DFT results

| formula | space group | case | functional | result |
|---|---|---|---|---|
| Pt₅ScSb | P4/mmm | +1.2% strain applied along the [100] axis | PET-OMat-S (machine-learned potential) | strain energy 1.124 meV per atom; uniaxial stress (tension positive) 1.701 GPa |
| Li2CdGeS4 | I-42m | - | GGA-PBEsol | bulk modulus B0 44 GPa |